Formula, Symmetry, System, Theory, Remark, Result, measured
1T-platinum ditelluride, -, -, DFT (PBEsol), doubtful, mean Fermi speed 5.398 10⁵ m/s, -
Ga₃PAs₂, P3m1, -, GW (G₀W₀@LDA), -, calculated band gap Eg 1.24 eV, -
RuIr₃O₈, C2/m, +1.5% shear strain between [001] and [100], DFT-LDA, -, DOS near EF (about ±0.4 eV) 0.453 states/eV per atom; E_strained − E_unstrained 1.749 meV per atom; shear stress τ 3.678 GPa, -
hexagonal close-packed rhenium, -, -, PET-OMat-S (machine-learned potential), -, GH 141.0 GPa; modulus of elasticity (Hill average) 370.5 GPa; elastic tensor component C11 516.2 GPa; elastic tensor component C12 254.2 GPa; elastic tensor component C13 221.9 GPa; elastic tensor component C33 550.1 GPa, "shear modulus 174 GPa, Young's modulus 460.91 GPa (hexagonal), C11 618.2 GPa (hexagonal, single crystal, 298 K), C12 277 GPa (hexagonal, single crystal, 293 K, ultrasonic), C13 206 GPa (single crystal, 298 K), C33 682.7 GPa (single crystal, 298 K)"
Li2TaNbO6, Fm-3m, -, PET-OMat-S (machine-learned potential), -, mean atomic volume 12.6 Å³/atom, -
ReMoO₆, P4/mmm, +0.8% biaxial strain in the (001) plane, DFT (PBEsol), -, strain perpendicular to the (001) plane -0.129 %, -
ordered In₀.₄Ga₀.₄Al₀.₂Sb, Imm2, +3% biaxial strain in the (001) plane, PBE+D3(BJ), doubtful, E_strained − E_unstrained 11.40 meV per atom, -
Co₂AgAu, P6̄m2, +1.5% uniaxial strain along [1-100], DFT (PBEsol), -, calculated band gap Eg 0.00 eV, -
Al3NP2, P3m1, -, DFT-LDA, -, mean atomic volume 16.5 Å³/atom, -
ordered Ge₀.₂₅Si₀.₇₅O₂, C2, -1.6% uniaxial strain along [010], rigid-ion Morse (force field), -, mean atomic volume 14.2 Å³/atom, -
SnMgO₂, P2₁/m, -, PBE+D3(BJ), -, density 4.625 g/cm³; mean nearest-neighbour distance 2.040 Å; cell parameter a 4.924 Å; cell length b 3.516 Å; unit-cell parameter c 7.417 Å; angle between the a and c axes of the conventional cell 101.8 deg, -
ordered W₀.₅Mo₀.₅SSe, P3m1, -, GFN1-xTB (tight binding), without LO-TO splitting, top zone-centre optical mode 415 cm^-1, -
ordered Zr₀.₅Ti₀.₅N, C2/m, C2/m order, LAK, -, DOS near EF (about ±0.4 eV) 0.382 states/eV per atom, -
InAl₂PAs₂, Imm2, -1.2% biaxial strain in the (010) plane, PET-MAD-S 1.6 (machine-learned potential), -, mean atomic volume 23.4 Å³/atom, -
STO (SrTiO₃), P4mm, -, r2SCAN meta-GGA, doubtful: it includes the strain energy of another functional's geometry, structural energy difference relative to the R3m form 0.61 meV per atom, -
Hf₂ZrS₆, C2/m, +1% biaxial strain in the (001) plane, PET-OMAD-S+D3(BJ) (machine-learned potential), -, mean atomic volume 20.6 Å³/atom, -